Calculations on Cl at the Σ9 (114)[1-10] symmetric tilt grain boundary in fcc Ir (one solute atom per 1.25 nm²) with DFT (r2SCAN) (remark: this method missed its lab check) yield an E_seg at the most favorable segregation site, relative to a substitutional site in bulk Ir (negative if bound) of -2.15 eV.